crystal & symmetry & system & method & result \\
\hline
Cs$_2$Pb$_2$Cl$_5$Br & Cmmm, No. 65 & sheared by +1.5% between the [010] and [100] axes & GGA-PBEsol & mean nearest-neighbour distance 2.983 angstrom; d$_{min}$(Cl–first shell) 2.812 angstrom; longest Cl bond length in the first coordination shell 2.835 angstrom \\
BaGeCO & P3m1, No. 156 & - & MACE-MPA-0+D3(BJ) (machine-learned potential) & c$_{11}$ 120.5 GPa; c$_{12}$ 47.06 GPa; c$_{13}$ 44.99 GPa; c$_{33}$ 117.2 GPa; c$_{44}$ -36.12 GPa \\